Computed values

Formula	System	Theory	Remark	Initial-state ΔBE(O 1s) vs. the O mean in the defect-free film [eV]	Change in the atom's initial-state O 1s binding energy on introducing the defect [eV]
amorphous In-Ga mixed oxide with a molar In-to-Ga ratio of 2:1	O atom (bonded to 3 In and 1 Ga; 3.49 Å from the defect) at an O vacancy holding one H (charge +1; as H on metal; the missing O was bonded to 1 In and 2 Ga; nearest metals Ga at 1.8 Å, Ga at 2.0 Å, In at 2.6 Å, In at 3.3 Å and In at 3.3 Å)	r²SCAN	not checked against measurements; a learned potential made the glass; without the cell's charged background, about 0.2 eV higher per unit of positive charge; with the core hole its sign may differ	0.07	0.06
amorphous In-Ga mixed oxide with a molar In-to-Ga ratio of 1:2	O atom (bonded to 2 In and 1 Ga; 3.69 Å from the defect) at interstitial H (charge +1; as a hydroxyl; nearest metals Ga at 2.6 Å, Ga at 2.6 Å, Ga at 2.7 Å, Ga at 3.1 Å and In at 3.3 Å)	r²SCAN	not checked against measurements; a learned potential made the glass; includes a lasting rearrangement of the glass; without the cell's charged background, about 0.2 eV higher per unit of positive charge; with the core hole its sign may differ	0.23	-0.01